RuNi₂Ge₄ (R3̄m) by MACE-MPA-0 (machine-learned potential) → elastic constant C44 69.37 GPa, Poisson's ratio (Hill average) 0.366, longitudinal speed of sound in a polycrystal 4.746 km/s, transverse speed of sound in a polycrystal 2.180 km/s, elastic Debye temperature 294.2 K
delafossite AgAlO₂ (R3̄m), +0.5% biaxial strain in the (0001) plane by r²SCAN → strain normal to the (0001) plane -0.134 %
ordered Mg₀.₂Hg₀.₈S₀.₂Te₀.₈ (I4̄m2), -0.75% biaxial strain in the (001) plane by r²SCAN (remark: doubtful: the gap is so narrow that the bands may be crossed or inverted) → calculated band gap 0.10 eV
Ge₃N₄ (P31c), -1.2% uniaxial strain along [11-20] by HSE → calculated smallest direct gap 3.940 eV
LaAu₃Ge (Cm) by GGA-PBEsol → lowest optical phonon at the zone centre (negative if imaginary) 38.76 cm⁻¹
FeCo₂NiN (P4/mmm) by HSE → energy of formation -0.12 eV per atom
KLaSeTe (R3m) by GGA-PBEsol → hole mass (harmonic mean over directions) 0.547 m_e, shear modulus (Hill average) 17.76 GPa, Young's modulus (Hill average) 44.59 GPa, elastic constant C11 60.68 GPa, elastic constant C12 18.36 GPa
KRbLaYTe2S2 (P2/m) by HISS (remark: doubtful) → mean electron mass 0.53 electron masses